Calculated properties

tetragonal CrPt4Ni3 (I4/mmm, #139), uniaxial strain ∥ [001]: -3.6%, transverse dimensions constant | PBEsol | energy relative to the unstrained cell: 18.81 meV/atom | uniaxial stress, positive in tension: -13.02 GPa
alpha-WB (I41/amd) | HSE06 | energy of formation: -0.4 eV/atom; vs measured: formation enthalpy = -66.1 kJ/mol (tetragonal, 298 K)